Calculated properties

## H-covered Si(110) with one adatom bound to each topmost Si, etch step (*Si)(*SiH)2Si(CH3) + HF(g) → (*Si)(*SiH)SiF(CH3) + *SiH2 (HF breaking the Si-Si chain bond), simulation box with 1.25 nm² in-plane area
rev-vdW-DF2//r²SCAN+rVV10 results
remark: r2SCAN+rVV10 missed its lab check on barriers
forward barrier from the adsorbed state: 1.92 eV
ETS (relative to separated reactants): 1.75 eV
energy barrier for the reverse reaction: 1.47 eV

## the reaction Al(CH3)2Cl* → Al(CH3)2* + Cl* on Al/Ni-terminated NiAl(110) precovered with 7.5 Cl per nm², 0.94 nm² cell
RPBE//rev-vdW-DF2 results
remark: the layer rearranges into a higher form than its reference, and a lower one may exist; an adsorbed state may be short-lived; no saddle was found on the path; the reactant is unbound in this method, so this means little
forward barrier on the proposed reaction coordinate, measured from the adsorbed reactant: 1.05 eV

## bilayer of SnSSe (S-Sn-Se from the bottom) on SnSSe (Se-Sn-S from the bottom) in AcB BaC stacking, stacking order: bottom → top, anions: uppercase
DFT (LDA) results
remark: not checked against measurements
energy relative to the AcB CbA stacking: 60.42 meV per unit cell
vertical distance between the nearest atomic planes of adjacent layers: 3.613 Å

## O on N's site with added H near the interface of Al2SiO5 on GaN(0001), 4.1 Å inside GaN from interface 1, Al2SiO5/GaN on the (0001) Ga face
HISS results
remark: one site in one model; shallow levels aren't counted; its depth differs with its charge
stable charge state q at EF = EV (GaN): 2 e
charge state with the lowest formation energy for EF at the CBM of GaN: 0.00 e

## beta-Ga2O3 in C2/m, interstitial H next to interstitial O, net spin 1 μB at charge 0 and 0 μB at charge -1, in a metastable form at charge -1
hybrid DFT (HSE06) results
remark: one charge is never the lowest (negative U); the host also self-traps holes; such barriers missed their lab check, and real ones can be far lower
Marcus-theory energy barrier to hole capture, initial charge -1: 0.04 eV

## ligand substitution in aqueous medium ([Hf(OH)4(H2O)2] + C7H5NO4 ⇄ [Hf(C7H3NO4)(OH)2(H2O)2] + 2 H2O), ligand, in any protonation state: dipicolinate
ωB97M-V/C-PCM//B3LYP-D4 with no outer waters results
remark: not checked against measurements, and ωB97M-V/SMD's mean absolute error on binding constants is 9.3 log units
log10 equilibrium constant (25 °C): 19.2

## gas-phase dissociative electron attachment e⁻ + Hf(iPr)Cl3 → HfCl3⁻ + iPr
CCSD(T)//ωB97X-D3(BJ) results
remark: not checked against measurements
thermochemical threshold Eth(0 K): 1.60 eV

## amorphous ternary oxide containing indium and gallium in a mole ratio of 1 to 5, In atom (bonded to 6 O; 3.49 Å from the defect) at an O vacancy (charge 0; the missing O was bonded to 3 Ga; nearest metals Ga at 1.5 Å, Ga at 2.0 Å, Ga at 2.1 Å, In at 3.5 Å and Ga at 3.7 Å)
HSE06 on r²SCAN geometries results
remark: such values missed their lab check, which had only other elements; a learned potential made the glass
¹¹⁵In NQCC (C_Q): 122 MHz

## amorphous In-Ga oxide (In:Ga = 1:2), Ga atom (bonded to 5 O at 1.83 to 2.32 Å), defect-free, quenched sample 6
HSE06 on r²SCAN geometries results
remark: such values missed their lab check; a learned potential made the glass
quadrupole interaction constant C_Q of the ⁷¹Ga nucleus: 27.2 MHz

## Ru(0001), with a quarter layer of O in hcp hollows (2×2), gain peak (mostly the C-H stretch of CH3 bonded to N; the highest in wavenumber of 3 such) in the infrared difference spectrum (after less before, reacting groups only, field normal to the surface, 20 cm-1 line width) of the step Ti(NMe2)4 → Ti(NMe2)3* + NMe2*, 1.0 nm² cell
r²SCAN+rVV10 results
remark: not checked against measurements; the product may have lower forms
increase in infrared intensity per cell (equivalent single line of the same height): 59 km/mol

## SiO2(101) (α-cristobalite, 4.9 single silanols/nm²), band of the O-H stretch of weakly hydrogen-bonded OH bonded to Si (one mode per cell) at the reacting site before the step O-Hf(C5H5)(NMe2)(OH)* + H2O → O-Hf(C5H5)(OH)2* + HNMe2 (earlier: HfCp(NMe2)3 binds at O-H and loses NMe2 as HNMe2, then H2O replaces the grafted group's NMe2 with OH, releasing HNMe2), computational cell 1.6 nm² in area
r²SCAN+rVV10 results
mean length of the bonds involved in the stretch: 0.969 Å
k∥ (Cartesian, interatomic, along the bond): 46.6 eV/Å²
H···N hydrogen bond distance: 2.48 Å

## monoclinic hafnia, In_Hf–Si_Hf complex, charge 0, spin 1/2, about C1 symmetry, nucleus: Hf with 7 O at 2.03 to 2.25 Å, 2.22 Å from the atom with the most spin
hybrid DFT (HSE06) results
remark: a lower, rearranged state exists
atomic spin population (Voronoi partitioning): -0.015 electrons
integrated s spin density inside the atomic PAW sphere: -0.001 electrons
site-projected net spin of p character (PAW sphere): -0.001 electrons
d-orbital spin population in the atom's PAW sphere: -0.014 electrons

## an extra Zn atom in amorphous Ta36Si14N50, relaxed from the largest voids, mean over sites
RPBE on r²SCAN geometries results
remark: the same calculation in r2SCAN missed its lab check; a learned potential made the glass; other atoms move most in some hops; the glass settled further at some sites; a lower path may be missing; an estimate, as the glass settled further at some sites; single hops understate the barrier to diffusion
transition-state solution energy for the easiest hop, relative to bulk zinc: 2.29 eV

## zinc-blende indium(III) phosphide in F-43m, #216, point defect In_P, overall spin moment 2 μB when the defect charge is +2, 3 μB when it is +1
hybrid DFT (HSE06) results
remark: the spin is unsure; such barriers missed their lab check, and real ones can be far lower
Marcus barrier for electron capture in charge state +2: 0.41 eV
classical hole trapping barrier from configuration-coordinate potential energy curves, defect charge +1 before capture: 0.00 eV
Marcus-theory energy barrier to hole capture, initial charge +1: 0.02 eV

## O elimination from adsorbed MoO2Cl to adsorbed MoOCl on Si-terminated Mo3Si(110) already carrying 8.9 O/nm², slab area 1.35 × 10⁻¹⁴ cm² per cell
rev-vdW-DF2 results
remark: this method missed its lab check on clean surfaces' barriers; the layer has a lower arrangement that the search missed; the barrier may be far too high, as the path may not begin at the reactant's lowest pose; the surface itself rearranges; the layer rearranges into a higher form than its reference, and a lower one may exist; the clean surface was searched harder than the layer
difference in gas-referenced transition-state energy between the covered and clean surfaces (covered − clean): -0.13 eV

## reaction Si2H6* → 2 SiH3* on Ni/Si-terminated NiSi(111) precovered with 1.9 dmap per nm², 1.54 nm² cell, dmap: 1-dimethylamino-2-propoxide
r²SCAN+rVV10//rev-vdW-DF2 results
remark: the same calculation in rev-vdW-DF2 missed its lab check on clean surfaces' barriers; an adsorbed state may be short-lived; the layer has a lower arrangement that the search missed
Ea from the adsorbed reactant: 0.42 eV

## interstitial B at the coincidence interface of tetragonal WSi2(110) with N-terminated TiN(111), one solute atom per 0.71 nm², matched at 4:9 surface cells, rotated by 0.2°, TiN strained by 1.2% and 0.4%
DFT (PBEsol) results
remark: the same calculation in r2SCAN missed its lab check; an idealized interface, with no sites tried inside the TiN; the fracture surfaces are metastable
Rice-Wang change in cleavage work per impurity atom (negative when embrittling), impurity left on the WSi2 side of the cleaved interface: 0.06 eV

## bare β-Si3N4(0001), C atom (bonded to 3 H and N; one of 6 alike) of intact adsorbed SiH(NMe2)3, coverage 0.67 per nm²
HSE06 ΔSCF on r²SCAN+rVV10 geometries results
remark: not checked against measurements; the surface is metastable, as it has a lower form; at best metastable, as a reacted form is lower
ΔEB(C 1s) relative to gas-phase 3DMAS (C bound to 3 H and N): 0.51 eV

## clean rutile GeO2 (110) surface, ordered monolayer of the amine C8H19N (R-NH2 → RNH2*, R = octyl), 4.2 molecules per square nanometre, with 3 in the computational cell
optB88-vdW on rev-vdW-DF2 geometries results
remark: this kind of calculation missed its lab check; sensitive to the slab's thickness; such changes were mostly too negative; not every molecule is bonded to the surface
ΔΦ (vacuum level shift, no band bending): -2.83 eV

## In-Ga-Zn oxide (amorphous, 3:2:1 metal atomic ratio), In atom (bonded to 6 O; 3.91 Å from the defect) at an O vacancy holding one H (charge -1; as H on metal; the missing O was bonded to 2 In and 1 Ga; nearest metals Ga at 1.9 Å, In at 2.3 Å, In at 2.3 Å, In at 3.3 Å and In at 3.5 Å)
HSE06 on r²SCAN geometries results
remark: such values missed their lab check, which had only other elements; a learned potential made the glass; it may ionize in a larger cell; metals trap two of the electrons, and in HSE06 such forms are almost never as stable as charge +1; the sign means little, as η is near 1
¹¹⁵In NQCC (C_Q): -90 MHz

## Si_Hf in an MIM capacitor (monoclinic HfO2(010) dielectric, Mo(110) electrodes, 5.6 extra O/nm²), in m-HfO2, 10.6 Å from the outermost atomic plane of the electrode at interface 2, coordinated by 7 O, 9.4×10¹³ cm⁻²
DFT (r2SCAN) results
remark: one site in one model; not checked against measurements
defect formation energy at the Fermi level of the electrode, relative to Si and hcp Hf: 4.70 eV

## bixbyite-phase In2O3(111) after hydroxylation, with 3.4 OH/nm² in bridging positions, surface In atom (bonded to 5 O, and to N of the adsorbate; 1.6 Å below the adsorbate-free surface's top heavy atom) beside reacted Hf(NMe2)4 (turned into C8H25HfN4 (with H from the slab, on In and O)), coverage 0.56 × 10¹⁴ cm⁻²
r²SCAN on r²SCAN+rVV10 geometries results
remark: other products may be lower
Bader charge on In in the ground state: 1.88 e
final-state Bader charge of In, including the core-hole charge: 2.27 e

## ScAl in Pm-3m, Cu on Sc's site
PBEsol on r²SCAN geometries results
remark: not checked against measurements; may not be converged with the cell's size
dissolution energy of Cu with elemental bulk Cu and Sc as reference states: 0.84 eV

## short-circuited Mo(110)/Pca2_1-Hf0.5Zr0.5O2(001)/Mo(110) heterostructure, 8 cation planes thick, ordered alloy, bcc Mo strained to fit the film, single domain, polarization counted from cubic fluorite, with Ge in place of all the outermost cations at its top interface, polarized toward the top interface
LDA on r²SCAN+rVV10 geometries results
remark: not checked against measurements; an interface reacted
ΔΦBn (top interface, vs. stoichiometric interface): -0.33 eV